Calculated properties

crystal; symmetry; system; method; remark; result
TaI₅ adspecies on the Al termination of Al₃Ta(110); -; -; optB88-vdW//rev-vdW-DF2; "the same calculation in rev-vdW-DF2 missed its lab check; some starts fell apart, so it may be short-lived"; "ΔE_ads (negative for stable adsorption) -2.66 eV; formation energy referenced to solid Ta and gas-phase HI and H₂ -6.37 eV"
[VO₂(C₂H₄NO₂)(H₂O)] in water; -; "distorted trigonal bipyramidal, singlet, ligand bound by 1 amine N and 1 carboxyl O; ligand, in any protonation state: glycinate"; B3LYP-D4/C-PCM with no outer waters; -; "length of the O–H bond to the most positive H atom 0.973 angstrom; zero-point vibrational energy 270.2 kJ/mol; coordination number of V 5"
a-InGaZnO₄ (low density, 5.24 g/cc); -; "O atom (bonded to 2 In and 1 Ga; 2.75 Å from the defect) at interstitial H (charge -1; as H on metal; nearest metals Zn at 1.6 Å, In at 2.0 Å, Ga at 2.9 Å, Ga at 3.1 Å and In at 3.3 Å)"; DFT (r2SCAN); "not checked against measurements; a learned potential made the glass; usually not the lowest form at this charge; without the cell's charged background, about 0.2 eV higher per unit of positive charge; with the core hole its sign may differ"; "ΔEB(O 1s, initial state) with respect to the pristine-film O average -0.55 eV; initial-state contribution to the O 1s binding energy shift, referenced to the same atom with no defect present -0.15 eV"
monoclinic hafnium oxide; P2₁/c; zirconium-hydrogen pair (Zr(Hf)–Hᵢ), total magnetic moment 1 μB for q = 0 and 0 μB for q = -1, metastable configuration at q = -1; HISS; "one charge is never the lowest (negative U); a lower electronic state was found; such barriers missed their lab check, and real ones can be far lower"; "classical electron capture barrier at charge 0 from the configuration coordinate diagram 0.14 eV; Marcus activation energy for electron capture by the defect in charge state 0 0.14 eV"
4H-silicon carbide; -; boron-chlorine pair (B(C)–Cl(C)), 4H polytype, charge 0, C1 symmetry, local vibrational mode: the only one, mainly a stretch of Si-B; PBEsol at r2SCAN's lattice; may lie within the host's longitudinal optical band; harmonic frequency 961 cm⁻¹
Rh; Fm-3m; kink in the B step (close-packed, with a triangular microfacet) on the (111) surface, unreconstructed, from the vicinal (9 11 5) surface with kinks 6.7 Å apart and terraces 7.7 Å wide; r2SCAN+rVV10 on rescaled PBEsol geometries; "this method missed its lab check; run without spin, though a magnetic state lies lower"; "formation energy per kink 283 meV; average distance between independent, thermally generated kinks as estimated at 25 °C 8200 nm; average distance between independent, thermally generated kinks as estimated at 200 °C 140 nm; average distance between independent, thermally generated kinks as estimated at 400 °C 18 nm"
OH-terminated amorphous SiO₂ (4.1 OH nm⁻²); -; "reaction [C6H4N3]* + HfCl4 → Cl* + [C6H4N3]HfCl3 at a full inhibitor layer of benzotriazole (bound by benzotriazole + OH* → C6H4N3* + H2O; 2.1 per nm²), 1.45 nm² supercell"; HSE06-D3(BJ)//r2SCAN+rVV10; "not checked against measurements; an unconfirmed saddle; one patch of a glass that a learned potential made; the slab has a lower form"; "TS energy relative to separated reactants 0.35 eV; energy barrier with respect to the adsorbed state 1.53 eV"
reaction Ru(CH3)Cp(CO)2* + O* → Ru(CH2)Cp(CO)2* + OH* on Ru(0001); -; -; harmonic transition-state theory on RPBE//rev-vdW-DF2; -; "log10 of the forward rate constant in s⁻¹ at 200 °C, per site at unit coverages -0.8; log10 of the forward rate constant in s⁻¹ at 300 °C, per site at unit coverages 1.5; log10 of the forward rate constant in s⁻¹ at 400 °C, per site at unit coverages 3.2; 300 °C reverse rate constant per site at unit coverages, log10(k/s⁻¹) 1.9"
dissociative electron capture by gaseous PtCl₄ to give PtCl₃ + Cl⁻; -; -; ωB97M-V//ωB97X-D3(BJ); not checked against measurements; thermochemical onset at 0 K -1.97 eV
ScHCp2 adsorbed on Al/Sc-terminated Al3Sc(111); -; -; rev-vdW-DF2; this method missed its lab check; formation energy referenced to solid Sc and gas-phase CH₄ and H₂ 7.60 eV
O-precovered Ir(111) (9.7 × 10¹⁴ O cm⁻²): O₂* → 2 O*; -; surface cell area 1.03 nm²; harmonic transition-state theory on rev-vdW-DF2; "this method missed its lab check on clean surfaces' barriers; the layer rearranges into a higher form than its reference, and a lower one may exist; the barrier may be too high, as the path starts above the reactants' lowest state; the search may have missed a lower arrangement of the layer"; "decadic logarithm of the forward rate coefficient in s⁻¹ at 200 °C 9.3; decadic logarithm of the forward rate coefficient in s⁻¹ at 300 °C 9.9; decadic logarithm of the forward rate coefficient in s⁻¹ at 400 °C 10.4"
the aqueous oxidation of the Ge-Si bond of GeH3-SiH3 (a cluster model of SiGe) by H2O2; -; 3 further explicit waters, etchant at 1 mol/L, multistep oxidation; LC-ωPBE-D3(BJ)/SMD//B3LYP-D4; "this method missed its lab check; in ωB97M-V/SMD it lies below a neighboring minimum, so is no barrier from that side"; Gibbs free energy of the first transition state (Si-O bond formation and 2 H transfers) relative to the separated reactants at 25 °C 101.8 kJ/mol